DFT results

1. MgCd2SSe2 (space group Immm), neutral Mg vacancy, 30-atom cell: r²SCAN mean outward relaxation of the nearest neighbours around the defect 0.171 angstrom, max. displacement of host atoms 0.270 angstrom
2. Ga$_{3}$Al$_{4}$P$_{7}$ (space group R3, no. 146), neutral Al self-interstitial, 28-atom cell, from the pure elements: HSE (remark: doubtful: it includes the strain energy of another functional's geometry) ΔE$_{f}$ 4.53 eV
3. W$_{2}$V$_{2}$S$_{5}$Te$_{3}$ (space group Pm, no. 6): LDA DOS near E$_{F}$ (about ±0.4 eV) 0.561 states/eV per atom
4. PtBi$_{2}$Se (space group R-3m, no. 166), Cl incorporated on the Se sublattice, 1 in 7: GGA-PBEsol (remark: doubtful) substitutional energy -0.78 eV
5. α-PbO (space group P4/nmm), Cd substituting for Pb, 1 in 16: r2SCANh+SOC calculated widest DOS gap near the Fermi level E$_{F}$ 2.208 eV, calculated energy gap between occupied and unoccupied states 2.208 eV; vs experimental value: undoped PbO (tetragonal, P4/nmm): band gap 1.9 eV (indirect)
6. WMo2AlN4 (space group P3m1): GGA-PBEsol DOS near E$_{F}$ (about ±0.2 eV) 0.603 states/eV per atom
7. In$_{6}$AlAs$_{6}$Sb (space group R3m, no. 160): SevenNet-l3i5 (machine-learned potential) bulk modulus K 49 GPa
8. (1 0 0) Y$_{2}$RhAl$_{4}$Ge$_{2}$ surface (space group I4/mmm, no. 139), 4.2 Å film: HSE DOS near E$_{F}$ (about ±0.2 eV) 0.384 states/eV per atom
9. NaCl-type gallium nitride, Ir incorporated on the Ga sublattice, 1 in 27: HSE calculated widest DOS gap near the Fermi level E$_{F}$ 1.591 eV, calculated energy gap between occupied and unoccupied states 1.591 eV; vs experimental value: undoped GaN (2H, P63mc): band gap 3.4 eV
10. Ta$_{2}$Mo (space group I4/mmm, no. 139): SevenNet-l3i5 (machine-learned potential) formation energy per atom -0.11 eV per atom
11. AlB$_{2}$P$_{3}$ (space group P6$_{3}$mc, no. 186), Si incorporated on the B sublattice (site 2 of 2), 1 in 16: LDA (remark: doubtful: it includes the strain energy of another functional's geometry) substitutional energy 1.11 eV
12. hexagonal Ni$_{3}$Sn: TM DOS near E$_{F}$ (about ±0.4 eV) 0.848 states/eV per atom